Task: estimate the PBE+D3(BJ) result for v_C (q = 0) (site 3 of 5) in C5 Ge1 Si4 (No. 8) (30-atom supercell, referenced to the pure elements) (remark: doubtful: it includes the strain energy of another functional's geometry).
Answer: formation energy 4.43 eV

Task: estimate the PET-OMat-S (machine-learned potential) result for a (111) slab of L12 MnNi₃ (No. 221) (8.2 Å thick film).
Answer: surface energy 2.06 J/m²

Q: What does GGA-PBEsol give for Pb4 S2 Se1 Sn1 Te2 (No. 44) (remark: doubtful: it includes the strain energy of another functional's geometry)?
A: The energy of mixing from Pb4SnSeTe4 and Pb4SnSeS4 in the Imm2 structure is 39.40 meV/atom.

Q: What does r²SCAN give for a (100) slab of tantalum tetratelluride (TaTe₄) (No. 124) (13.3 Å thick film)?
A: The mean distance to the nearest neighbour is 2.885 Å, the distance between the film's outermost nuclei is 10.70 Å and the shortest distance between two atoms is 2.852 Å.